Cs3Ca2MgBi3 (space group Cmme) by r²SCAN+rVV10 -> ρ 4.95 g/cm3, cohesive energy Ec 2.63 eV atom⁻¹
Mn5Na2Cl12 (space group P2/m) by r²SCAN+U+rVV10 -> ρ 2.78 g/cm3, energy relative to competing phases 11 meV/atom
Mn2MgN2 (space group C2/m) by DFT-r2SCAN -> ρ 5.14 g/cm3, energy relative to competing phases -14 meV/atom, cohesive energy Ec 4.25 eV atom⁻¹, electronic DOS g(EF) 0.23 per eV per atom
TcNiAc2O6 (space group P2/c) by r²SCAN+U -> ρ 8.95 g/cm3, energy relative to competing phases 44 meV/atom
Mo2MnO7 (space group R-3) by DFT-r2SCAN -> ρ 3.10 g/cm3, energy relative to competing phases 31 meV/atom, cohesive energy Ec 5.53 eV atom⁻¹
VCs2O3 (space group Cmcm) by r²SCAN+U+rVV10 -> ρ 5.33 g/cm3
Co2Ca (space group Fd-3m) by DFT-r2SCAN -> ρ 5.59 g/cm3, energy relative to competing phases 181 meV/atom, cohesive energy Ec 3.66 eV atom⁻¹, electronic DOS g(EF) 0.71 per eV per atom
Mg2Sb4Te5 (space group R-3m) by DFT-PBE -> ρ 5.70 g/cm3, energy relative to competing phases 32 meV/atom, cohesive energy Ec 2.70 eV atom⁻¹, electronic DOS g(EF) 0.042 per eV per atom